Calculated properties

Compound, Case, Functional, Shortest N-Ir bond length between adsorbate and surface [angstrom], "min. d(H···O), H-bond with the adsorbed molecule's N-H as the donor [angstrom]", Largest change in d(N–H) from the free to the adsorbed molecule [angstrom], Largest change in d(C–N) from the free to the adsorbed molecule [angstrom]
"benzotriazole adsorbed on Ir(111), with a quarter layer of O in fcc hollows (2×2)", "coverage 0.98 per nm², intact", r²SCAN+rVV10, 2.04, 1.73, 0.024, -0.013